Simulation summary

* CdZn₃Se₃Te (space group #160): Stillinger-Weber (force field) shear modulus (Hill average) 29.31 GPa, Young's modulus (Hill average) 76.63 GPa, elastic constant C11 123.0 GPa, elastic constant C12 52.49 GPa, elastic constant C13 39.26 GPa, elastic constant C33 95.49 GPa
* CoGeO₃ (space group #155), in the ferromagnetic phase: PBEsol net moment 0.60 μB/atom
* Sr3PbO4 (space group Pm-3m), on the lattice of Sr3CaO4: HSE06 calculated band gap 2.04 eV
* Fe₃Al₂Ga (space group #164): HSE06 density of states within about 0.2 eV of the Fermi level 0.336 states/eV per atom, spin polarisation near the Fermi level -34.82 %, largest spin moment on one atom 2.491 μB
* Fe₉CoPt₂ (space group #12), (001) plane strained biaxially by +4.5%: SevenNet-l3i5 (machine-learned potential) energy relative to the unstrained cell 37.73 meV/atom, mean in-plane stress, positive in tension 10.06 GPa
* Mg₂RhAl₃ (space group #166), under 20 GPa: WC density of states within about 0.2 eV of the Fermi level 0.296 states/eV per atom
* BaLa2CuS5 (space group I4/mcm): HSE06 calculated band gap 0.00 eV
* CuInSn (space group #99): PET-OMAD-S (machine-learned potential) (remark: without LO-TO splitting) top optical phonon 124 cm-1